First-principles data

At the PBEsol on HSE06 geometries level, the mean line of the regular C atoms inside the diamond in a stack of SiO2 on diamond(111) (remark: one small model of the interface) shows a σ(ΔE_B) over atoms for C 1s (initial state) of 0.03 eV.